Calculated properties

(110) TiGeSi surface [F222, no. 22], 8.4 Å film | LDA (remark: doubtful: it includes the strain energy of another functional's geometry) | E_surf 2.20 J m⁻²
(111) Cu3Au-type Pt3Mn surface, 4.5 Å film | PW91 (remark: doubtful: it includes the strain energy of another functional's geometry) | E_surf 1.74 J m⁻²
(11-20) AlInCdO4 surface [R3m, no. 160], 8.4 Å film | GGA-PBE | E_surf 0.76 J m⁻²
(001) Au2Ti surface [I4/mmm, no. 139], 12.7 Å film | MACE-MPA-0 (machine-learned potential) | E_surf 1.24 J m⁻²